DFT results

We ran r2SCAN+rVV10//rev-vdW-DF2 on the reaction HCOOH* → COOH* + H* on Rh(211) precovered with 5.6 Cl per nm² (1.07 nm² cell) (remark: not checked against measurements; the layer rearranges into a higher form than its reference, and a lower one may exist; the slab's lower magnetic state isn't used) and found that its reaction energy (each species adsorbed separately) is -0.24 eV.